Simulation summary

1. orthorhombic Mo-W-Pt compound Mo<sub>3</sub>WPt<sub>4</sub> (space group Fmm2): WC density of states within about 0.4 eV of the Fermi level 0.676 states/eV per atom
2. CaCu12 (space group C2/m): BEEF-vdW density of states within about 0.4 eV of the Fermi level 0.306 states/eV per atom
3. monoclinic Co-Pt-Mn compound Co<sub>2</sub>Pt<sub>3</sub>Mn<sub>4</sub> (space group C2/m): r²SCAN density of states within about 0.4 eV of the Fermi level 0.766 states/eV per atom, spin polarisation near the Fermi level -7.81 %, largest spin moment on one atom 3.651 μB
4. tetragonal magnesium lanthanum germanide Mg<sub>3</sub>La<sub>4</sub>Ge (space group P4/mmm), cadmium-for-magnesium substitution (14-fold site), 1 in 12: HSE12 density of states within about 0.4 eV of the Fermi level 0.664 states/eV per atom
5. monoclinic yttrium tantalum selenide YTa<sub>7</sub>Se<sub>4</sub> (space group C2/m), close pair: rVV10 density of states within about 0.4 eV of the Fermi level 0.627 states/eV per atom, interaction energy of the pair (negative for attraction) -0.186 eV
6. rhombohedral Pd<sub>3</sub>SbO<sub>8</sub> (space group R-3m), neutral antimony-on-palladium antisite, 24-atom cell: HSE06 density of states within about 0.4 eV of the Fermi level 0.283 states/eV per atom
7. trigonal gold indium tin antimonide Au<sub>4</sub>In<sub>3</sub>Sn<sub>2</sub>Sb (space group P3m1), neutral missing indium atom (site 1 of 3), 30-atom cell: optB88-vdW density of states within about 0.4 eV of the Fermi level 0.404 states/eV per atom
8. monoclinic La-Ir-Pt compound La<sub>3</sub>IrPt<sub>2</sub> (space group C2/m): GAM density of states within about 0.4 eV of the Fermi level 0.688 states/eV per atom
9. orthorhombic Sc-Zn-Al compound Sc<sub>2</sub>ZnAl<sub>3</sub> (space group Pmm2): r²SCAN+rVV10 density of states within about 0.4 eV of the Fermi level 0.449 states/eV per atom
10. TaMn4Rh (space group F-43m), V substituting for Mn, 1 in 16: LDA (remark: doubtful: the average over energy may be far from the value at the Fermi level itself, and can even change the other way) density of states within about 0.4 eV of the Fermi level 1.274 states/eV per atom
11. monoclinic La-Pd-Cu compound LaPd<sub>8</sub>Cu<sub>4</sub> (space group C2/m), cadmium-for-palladium substitution (12-fold site), 1 in 16: PBEsol density of states within about 0.4 eV of the Fermi level 0.548 states/eV per atom
12. tetragonal Hf<sub>8</sub>B<sub>3</sub>C<sub>5</sub> (space group I4/mmm): r²SCAN density of states within about 0.4 eV of the Fermi level 0.312 states/eV per atom
13. monoclinic tungsten titanium tin sulfide WTiSn<sub>2</sub>S<sub>8</sub> (space group C2/m), neutral sulfur self-interstitial, 24-atom cell: r²SCAN+SOC (remark: doubtful: the cell's symmetry or starting geometry may have kept it from a lower structure) density of states within about 0.4 eV of the Fermi level 0.376 states/eV per atom
14. Y2Pt5Cu5 (space group Pmmm), neutral Pt vacancy (next to 4 Cu, 5 Pt and 3 Y), 24-atom cell: HSE06 density of states within about 0.4 eV of the Fermi level 0.275 states/eV per atom
15. monoclinic zirconium titanium telluride ZrTiTe<sub>4</sub> (space group P2/m), sulfur-for-tellurium substitution (next to 1 Ti and 2 Zr), 1 in 16: HSE06+D3(BJ) density of states within about 0.4 eV of the Fermi level 0.244 states/eV per atom
16. trigonal Y<sub>3</sub>PdAuAgIn<sub>3</sub> (space group P3), neutral indium-on-yttrium antisite, 27-atom cell: GAM density of states within about 0.4 eV of the Fermi level 0.508 states/eV per atom
17. PdNi5 (space group P-62m): PBEsol density of states within about 0.4 eV of the Fermi level 1.600 states/eV per atom, spin polarisation near the Fermi level -71.77 %, largest spin moment on one atom 0.732 μB
18. monoclinic Pt-Cu-Al compound Pt<sub>3</sub>Cu<sub>2</sub>Al<sub>10</sub> (space group C2/m), neutral missing aluminum atom (site 2 of 5), 45-atom cell: HSE06 (remark: doubtful: the k-mesh, or the interpolation on it, may be too coarse) density of states within about 0.4 eV of the Fermi level 0.315 states/eV per atom
19. BaMgPt2Al (space group I-4m2), Pd substituting for Pt, 1 in 10: r²SCAN density of states within about 0.4 eV of the Fermi level 0.433 states/eV per atom
20. cubic W-Ga compound W<sub>3</sub>Ga (space group Pm-3n): LDA density of states within about 0.4 eV of the Fermi level 0.399 states/eV per atom
21. tetragonal zirconium platinum nickel silicide Zr<sub>2</sub>Pt<sub>3</sub>NiSi<sub>4</sub> (space group P-4m2), neutral missing nickel atom, 40-atom cell: WC (remark: doubtful: the average over energy may be far from the value at the Fermi level itself, and can even change the other way) density of states within about 0.4 eV of the Fermi level 0.373 states/eV per atom
22. monoclinic Co<sub>2</sub>Ni<sub>2</sub>GeSi<sub>3</sub> (space group Pm), iron-for-cobalt substitution (10-fold site), 1 in 8: HSE12s density of states within about 0.4 eV of the Fermi level 0.166 states/eV per atom, spin polarisation near the Fermi level 35.41 %, net spin moment of the cell 8.948 μB, largest spin moment on one atom 2.604 μB
23. monoclinic Ag-Cu-In-Sn compound Ag<sub>3</sub>Cu<sub>2</sub>InSn<sub>2</sub> (space group Pm): r²SCAN density of states within about 0.4 eV of the Fermi level 0.306 states/eV per atom
24. Ni3Sb2As2 (space group P21/c), Co substituting for Ni (8-fold site), 1 in 12: r²SCAN+rVV10 density of states within about 0.4 eV of the Fermi level 0.484 states/eV per atom